DFT results

formula  case  functional  remark  tin interstitial or interstitialcy migration barrier in the [1̄01] direction [eV]  tin interstitial or interstitialcy migration barrier in the [12̄1] direction [eV]
Sn diffusion along the coincidence interface of Cu(111) with β-Si3N4(0001)  matched at 9:1 surface cells, rotated by 0°, Si3N4 strained by -0.3% and -0.3%  RPBE  the same calculation in r2SCAN missed its lab check; an idealized interface; may depend on the cell's width  1.81  1.81